Simulation summary

## cubic BN, complex of a substitutional Si impurity at the B site and a vacant B site, charge -1, spin 1/2, about Cs symmetry, nucleus: B with 4 N at 1.52 to 1.59 Å, 1.52 Å from the atom with the most spin
r2SCAN on HSE06 geometries results
remark: in a test radical the isotropic part was over 25% off the all-electron value
isotropic component of the boron-11 hyperfine interaction: -22.8 MHz
axial part b of the boron-11 hyperfine tensor (where A∥ = a + 2b): 2.77 MHz